Computed values

Formula; System; Theory; Remark; Result
clean Cu(111) surface; "Cl atom (bonded to Al, and to Cu of the surface; one of 2 alike) of intact adsorbed AlCl3, adsorption density 1.14 nm⁻²"; RPBE ΔSCF on r2SCAN+rVV10 geometries; not checked against measurements; Cl 2p3/2 core-level shift (CLS) from Cl bound to Al in gas-phase AlCl₃ after conversion to the vacuum scale by adding the adsorbate-free surface's work function -3.17 eV
a-Al₂O₃ with an OH site density of 7.2 sites/nm²; full inhibitor layer of tris(dimethylamino)(methyl)silane (bound by SiMe(NMe2)3 + H* → SiC5H15N2* + C2H7N), A = 1.11 nm², θ = 1.8 molecules nm⁻²; rev-vdW-DF2//r2SCAN+rVV10; "r2SCAN+rVV10 missed its lab check on layers' densities and losses; one patch of a glass that a learned potential made; the full layer is bonded otherwise than a lone molecule; the slab has a lower form"; "average reaction energy per molecule -1.31 eV; reaction energy of re-inserting the least stable molecule into the layer -1.25 eV"
a-In–Ga–Zn–O with cation ratio In:Ga:Zn = 5:1:6; "Zn atom (with a share of the trapped electrons; neighbours O at 2.00, 2.24 and 2.26 Å; H at 1.67 Å; nearest metal Zn at 2.46 Å; 1.67 Å from the defect) at an O vacancy holding one H (charge -1; as H on metal; the missing O was bonded to 1 In and 3 Zn; nearest metals Zn at 1.6 Å, Zn at 1.8 Å, In at 2.0 Å, Zn at 2.2 Å and Zn at 3.1 Å)"; r²SCAN; "such values missed their lab check; a learned potential made the glass; it may ionize in a larger cell; metals trap two of the electrons, and in HSE06 such forms are almost never as stable as charge +1"; "⁶⁷Zn C_Q 9.9 MHz; electric-field-gradient (EFG) asymmetry η 0.41"
the gas-phase dissociation cyclohexanone → C6H9O (SMILES O=C1[CH]CCCC1) + H; -; PBE0-D3(BJ)//ωB97X-D3(BJ); not checked against measurements; bond strength (BDE, 0 K) 3.66 eV
dissociation of adsorbed C₂H₅ into C₂H₄* and H* on Al-terminated Al₃Ti(110); -; RPBE//rev-vdW-DF2; -; activation energy (E_a) relative to the adsorbed reactant state 1.48 eV
Ge-centred dangling bond with Si₂Ge back-bonds near the SiO₂/Si₀.₇₅Ge₀.₂₅(001) interface with Si₀.₇₅Ge₀.₂₅ at its own relaxed lattice constant; 0.9 Å into the Si0.75Ge0.25 from interface 1, total charge +1, reaction: Ge-H + H on an anion → bare Ge + H2; r²SCAN; "one path at one site in one model; the same calculation in HSE06 missed its lab check"; "transition state energy (E_TS) with respect to the isolated neutral DB, gaseous H₂ and a hole at the Si₀.₇₅Ge₀.₂₅ valence band edge 0.87 eV; energy of the final state with respect to the bare neutral dangling bond, a free H₂ molecule and a hole at the Si₀.₇₅Ge₀.₂₅ valence band maximum 0.41 eV"
reaction Mo(acac)3(g) + 9/4 Zn(C2H5)2(g) → Mo(s) + 9/4 Zn(g) + 9/4 CHCCCH(g) + 9/2 C2H4(g) + 6 CO(g) + 21/2 H2(g); acac: acetylacetonate; RPBE//rev-vdW-DF2; this method missed its lab check, putting depositions too far uphill; "electronic reaction energy ΔE_r 22.34 eV; reaction Gibbs energy at 200 °C with all gaseous species at partial pressures of 1 bar 4.56 eV; reaction Gibbs energy at 300 °C with all gaseous species at partial pressures of 1 bar 1.47 eV; reaction Gibbs energy at 400 °C with all gaseous species at partial pressures of 1 bar -1.62 eV"
gaseous LaCl2(OiPr)⁻; doublet, anion of: dichloro(isopropoxo)lanthanum; ωB97X-D3(BJ); -; "Hirshfeld charge on La 0.25 e; Hirshfeld net atomic charge on each chlorine -0.43 e; net Hirshfeld charge on the OiPr ligand -0.39 e; spin population (Hirshfeld) of the lanthanum atom 0.95; Hirshfeld ρ_s per Cl atom 0.01; Hirshfeld spin population summed over the atoms of the isopropoxido ligand 0.02"
α-cristobalite SiO₂(101) with a surface F concentration of 4.9 × 10¹⁴ atoms/cm²; "etch step (*O)2SiF2 + HF(g) → (*O)SiF3 + *OH (HF breaking the Si-O back bond; once the site has reacted with 1 HF), simulation cell of 1.63 nm²"; r2SCAN+rVV10; -; "HOMO level of the slab before the etch step (E_vac = 0) -9.26 eV; energy of the lowest unoccupied state of the initial slab, referenced to vacuum -2.27 eV; change in surface-normal dipole per cell at the TS vs. the pre-reaction surface (outward positive) -0.22 e Å"
arsenic dangling-bond site (2 Ga + 1 In back bonds) with extra H near the interface that Al₂O₃ forms with the (110) surface of In₀.₅Ga₀.₅As; 1.0 Å deep in In₀.₅Ga₀.₅As from interface 2, the bottom (110) face of In₀.₅Ga₀.₅As in contact with Al₂O₃; HSE06; "one site in one model; a lower structure may be missing; not checked against measurements"; "energy released on binding a free H atom, with the defect in charge state 0 both before and after 2.53 eV; energy released on binding a free H atom, with the defect in charge state -1 both before and after 1.02 eV; binding energy relative to an isolated H atom (positive if bound) with the Fermi level at the valence band maximum of In₀.₅Ga₀.₅As 2.41 eV; energy released on binding a free H atom with the Fermi level in the middle of the In₀.₅Ga₀.₅As band gap 2.15 eV; energy released on binding a free H atom with the Fermi level at the bottom of the In₀.₅Ga₀.₅As conduction band 1.89 eV"
third intermediate in the aqueous cleavage of the Si-N bond of Si(NHSiH3)3-NH2 (a cluster model of silicon nitride) by HF with H3PO4; "3 further explicit waters, etchant at 1 mol/L, its parts already together, associative path; at this point: adduct"; ωB97M-V/SMD//B3LYP-D4; -; "WBI of the Si–N bond to the leaving group 0.44; charge of the central Si in Knizia's intrinsic atomic orbital scheme 1.73 e; net atomic charge of the leaving N from IAO population analysis -0.74 e"
H_i in the W(110)/a-HfO₂/W(110) stack with 6.2 excess O per nm²; interface 1, 7.9 Å from the electrode's outermost plane, within the amorphous HfO₂, 8.8×10¹³ per cm²; LAK; one site in one model; "defect charge state with E_F aligned to the electrode Fermi level -1 e; defect-to-electrode electron transfer (Bader charge analysis) -0.41; Bader effective charge of the H atom (negative = electrons gained) -0.57 e"
isolated S⁰–Os⁰ atom pair; energies in the center-of-mass system, classical scattering by the repulsive branch of the lowest state identified; scalar-relativistic ωB97M-V; not checked against measurements; "elastic momentum-transfer cross section Q_m at 100 eV 3.96 Å²; elastic momentum-transfer cross section Q_m at 300 eV 2.53 Å²; elastic momentum-transfer cross section Q_m at 1000 eV 1.36 Å²; elastic momentum-transfer cross section Q_m at 3000 eV 0.697 Å²"
clean Co(0001) surface; "S atom (in CH3O2S; bonded to 2 O and C, and to Co of the surface) of reacted MeSO3H (split into CH3O2S (on Co) and OH (on Co)), adsorption density 1.19 nm⁻²"; r2SCAN on r2SCAN+rVV10 geometries; other products may be lower; "Q_Bader of S (ground state) 1.81 e; final-state partial charge on S from Bader analysis, including the charge of the core hole 1.15 e; number of electrons gained by the adsorbate on core-hole formation from Bader analysis, which overestimates the charge transfer 0.73"
second intermediate in the aqueous oxidation of the Ga-P bond of GaCl2(H2O)-PH2 (a cluster model of GaP) by H2O2; "3 further explicit waters, etchant at 1 mol/L, multistep oxidation; at this point: with the bond whole and no new group other than water on the metal after the oxidant has split"; ωB97M-V/SMD//B3LYP-D4; -; "WBI of the Ga–P bond to the leaving group 0.72; charge of the central Ga in Knizia's intrinsic atomic orbital scheme 0.83 e; net atomic charge of the leaving P from IAO population analysis 0.88 e"
ethylenediamine-promoted aqueous Si-O bond breaking by H2O in the Si(OSiH₃)₂(CH₃)-OSiH₃ cluster model of low-k carbon-doped oxide; 3 additional explicit H₂O, etchant at 1 mol L⁻¹, associative reaction path; r2SCAN-D4/SMD//B3LYP-D4; "this method missed its lab check; the change with temperature is unreliable"; log10(k_Eyring/s⁻¹) per bond at 80 °C with 1 mol/L etchant 2.9